First-principles data

We ran r2SCAN on HSE06 geometries on Cl_O–Ga_Al in alpha-aluminium oxide [#167] (charge 0, spin 1/2, about C1 symmetry, nucleus: Cl with 3 Al at 2.13 to 2.23 Å and 1 Ga at 2.43 Å, part of the defect, 2.43 Å from the atom with the most spin) (remark: this charge is never the stable one; the isotropic part lacks core polarization; in a test radical the isotropic part was over 25% off the all-electron value) and found that its Fermi contact term for ³⁵Cl is 33.6 MHz and its b(³⁵Cl) (with A∥ = a + 2b) is 4.56 MHz.

We ran DFT-HSE06 on Cl replacing C adjacent to vanadium replacing Si in 4H-carborundum (4H polytype, charge +2, spin 1, on the quasi-cubic site of C and the quasi-cubic site of Si, about C3v symmetry, nucleus: Cl with 3 Si at 2.29 Å and 1 V at 2.35 Å, part of the defect, 2.35 Å from the atom with the most spin) (remark: the isotropic part lacks core polarization; in a test radical the isotropic part was over 25% off the all-electron value) and found that its Fermi contact term for ³⁵Cl is -7.49 MHz and its b(³⁵Cl) (with A∥ = a + 2b) is -0.62 MHz.

We ran DD-PBE0 on HSE06 geometries on Cl on O's site next to Ga on Zr's site in monoclinic ZrO2 [P21/c] (charge -1, spin 1/2, on the O site with 3 Zr at a mean 2.09 Å, about C1 symmetry, nucleus: Cl with 1 Ga at 2.34 Å and 2 Zr at 2.51 to 2.54 Å, part of the defect, 2.51 Å from the atom with the most spin) (remark: this charge is never the stable one; the isotropic part lacks core polarization) and found that its Fermi contact term for ³⁵Cl is -1.09 MHz and its b(³⁵Cl) (with A∥ = a + 2b) is 0.47 MHz.